Formula & System & Theory & Remark & Fermi level above the monoclinic ZrO$_{2}$ VBM at which charge states 0 and -1 have equal formation energy [eV] \\
\hline
interstitial O near the interface of monoclinic ZrO2(001) on amorphous SiO2 & 4.1 Å into the amorphous SiO2 from interface 1, bonded to 2 Si at charge 0, bonded to 2 Si at charge -2 & TASK & one site in one model; a metastable level in HSE06; the defect moves or rebonds away from this site; the same calculation in HSE06 missed its lab check & 2.78 \\